First-principles data

With HSE, we obtain for the point defect Te(O) in baddeleyite (ZrO2) (charge -1, spin 1/2, on the O site with 3 Zr at a mean 2.09 Å, about C1 symmetry, nucleus: Zr with 7 O at 2.04 to 2.30 Å, 3.07 Å from the atom with the most spin) an atomic spin population (Voronoi partitioning) of 0.173 electrons, a spin-up minus spin-down s occupation in the atom's PAW sphere of 0.009 electrons, a local p-channel spin population (PAW-sphere projection) of 0.001 electrons, an atomic d spin population ρ_d (PAW sphere) of 0.121 electrons and a f component of the site's PAW-sphere spin magnetisation of 0.001 electrons.
Calculations on a C atom (bonded to O and 2 C, and to O of the surface) of intact adsorbed acetylacetone (enol) on bare hexagonal La2O3(0001) (coverage 0.83 per nm²) with PBEsol ΔSCF on r²SCAN+rVV10 geometries (remark: not checked against measurements; at best metastable, as a reacted form is lower; a little less sure, as it converged slowly) yield a C 1s core-level binding energy shift ΔE_B referenced to C bonded to O and 2 C in the free Hacac molecule (1.31, 1.38 and 1.49 Å from its heavy neighbors) of -0.57 eV.
Calculations on HCOOH(ads) on CO-precovered Mo(321) with a CO areal density of 9.0 × 10^14 cm⁻² (A = 1.11 nm²) with rev-vdW-DF2 (remark: the surface itself rearranges; the layer has a lower arrangement that the search missed; the search may have missed a lower arrangement of the layer) yield a net charge of the adsorbed species by Bader analysis of 0.03 e, a work-function difference between the surface with and without the adsorbate of -0.58 eV and an upper end of the adsorbate's harmonic vibrational spectrum of 3047 cm-1.
Calculations on formation of the PF3⁻ fragment ion from gas-phase W(PF3)4⁻ by neutral loss of W(PF3)3 with ωB97M-V//ωB97X-D3(BJ) (remark: not checked against measurements) yield a dissociation energy D_0 of 4.68 eV.